Calculated properties

r2SCAN+rVV10 predicts that an O atom (in a molecule with no bond to the surface; bonded to C and Si; accepting an H bond from O) of intact adsorbed (3-aminopropyl)triethoxysilane on amorphous SiO2 with 4.1 OH per nm² (coverage 0.69 per nm²) (remark: one small patch, and a learned potential made the glass; the surface is metastable, as it has a lower form) has a d(O–C) of 1.44 Å, a d(O–Si) of 1.67 Å, a H···acceptor distance of the hydrogen bond accepted from O of 1.64 Å and a vertical position with respect to the top non-H surface atom prior to adsorption of 1.4 Å.